β-ZrF4 (100) facet, ligand transfer F* + TiBr4 → Br* + TiFBr3, which hands Br to a top Zr atom (originally bonded to 6 F), 1.54 nm² cell by ωB97M-V//r²SCAN+rVV10 (remark: not checked against measurements) => energy of the lowest-energy bound state located relative to the separated reactants -0.96 eV, reaction energy from the most stable bound state found to the separated products 1.02 eV
a-Al2O3 with 7.2 F/nm², ligand transfer F* + SiCl3(CH3) → Cl* + SiFCl2(CH3), which hands Cl to a top Al atom (originally bonded to 2 O and 2 F), 1.11 nm² cell by r²SCAN+rVV10 (remark: not checked against measurements; one patch of a glass that a learned potential made; the surface is metastable, as it has a lower form) => energy of the lowest-energy bound state located relative to the separated reactants -1.17 eV, reaction energy from the most stable bound state found to the separated products 0.89 eV
(01-12) GaF3 at the fivefold site, ligand transfer F* + NbCl5 → Cl* + NbFCl4, which hands Cl to a top Ga atom (originally bonded to 5 F), 2.01 nm² cell by r²SCAN+rVV10 (remark: not checked against measurements) => energy of the lowest-energy bound state located relative to the separated reactants -2.41 eV
amorphous-phase AlOF, ligand transfer F* + SiCl(CH3)3 → Cl* + SiF(CH3)3, which hands Cl to a top Al atom (originally bonded to 4 F and 2 O), 1.39 nm² cell by ωB97M-V//r²SCAN+rVV10 (remark: not checked against measurements; one site of one small amorphous model; the starting site has a lower form) => energy of the lowest-energy bound state located relative to the separated reactants -1.59 eV, reaction energy from the most stable bound state found to the separated products 1.50 eV
5-coordinate surface site on α-AlF3(01-12), ligand transfer F* + NbCl5 → Cl* + NbFCl4, which hands Cl to a top Al atom (originally bonded to 5 F), 1.92 nm² cell by HSE06-D3(BJ)//r²SCAN+rVV10 (remark: not checked against measurements) => energy of the lowest-energy bound state located relative to the separated reactants -1.97 eV